Simulation summary

According to r²SCAN+rVV10, a surface Ti atom (bonded to 6 O; 1.5 Å below the adsorbate-free surface's top heavy atom) beside intact adsorbed HfI4 on hydroxylated anatase TiO2(001) surface (4.7 terminal OH/nm²) (adsorbed at a surface density of 0.78 × 10¹⁴ per cm²) (remark: the real surface's full reconstruction is left out) has a smallest bonded Ti–O distance of 1.88 angstrom and a largest bonded Ti–O distance of 2.13 angstrom.